First-principles data

Task: estimate the r2SCAN result for SrPbF6 (R-3).
Answer: lowest optical phonon at the zone centre (negative if imaginary) 89.27 cm⁻¹, mean electronic relative permittivity 2.621, long-wavelength refractive index (mean over directions) 1.619 and birefringence (extraordinary less ordinary index) 0.076

Task: estimate the r2SCAN result for Cd2ZnF6 (P-3m1).
Answer: lowest optical phonon at the zone centre (negative if imaginary) -166.5 cm⁻¹, mean electronic relative permittivity 2.878, long-wavelength refractive index (mean over directions) 1.696 and birefringence (extraordinary less ordinary index) 0.033

Q: What does SevenNet-0 (machine-learned potential) give for Na$_2$In$_2$SiGe$_3$O$_{12}$ (P1)?
A: The lowest optical phonon at the zone centre (negative if imaginary) is 77.29 cm⁻¹.

Task: estimate the PBEsol result for tantalum phosphide (I4$_1$md) (-1.6% axial strain in the [110] direction).
Answer: lowest optical phonon at the zone centre (negative if imaginary) 144.3 cm⁻¹